Zn2NaGe2 (I4/mmm), ε_[001] = -1%, uniaxial by DFT (PBEsol) => avg. transverse strain εT 0.271 %
PbGe4S5 (I4/mmm) by DFT-LDA => formation energy -0.4 eV/atom
AlGa2InSb4 (Pmm2) by PET-OMat-S (machine-learned potential) => lowest zone-centre optic mode frequency (negative when imaginary) 39.61 cm⁻¹
cubic perovskite HgCsF3, biaxially strained by -1.2% in the (001) plane by DFT (PBEsol) => ρ 6.851 g/cm^3, average nearest-neighbor distance 2.459 Å, shortest Cs nearest-neighbour distance 3.199 Å, maximum distance from Cs to its first-shell neighbors 3.235 Å, lattice strain Δd/d0 of the (001) planes 0.997 %
Ge5SiN8 (I-4) by PBE+D3(BJ) => me* 0.25 m0
InSbSeTe2, sheet by HSE06 hybrid DFT => computed smallest direct gap 0.486 eV
PtTi3Si4 (Pm), +1.5% uniaxial deformation along [010], cell otherwise fixed by DFT (PBE) => DOS within ~0.2 eV of EF 0.650 states/eV per atom, energy difference ΔE with respect to the unstrained lattice 2.316 meV/atom, σ_uniaxial (tensile > 0) 3.481 GPa
Sr2CP2Cl2 (C2/m), -3% biaxial strain in the (001) plane, other dimensions held by DFT (PBE) => lowest zone-centre optic mode frequency (negative when imaginary) 46.82 cm⁻¹